{"formula": "Li2CeN2 (lithium cerium nitride)", "sg": "P-3m1", "xc": "DFT-r2SCAN", "volume [Å³ per atom]": 12.0}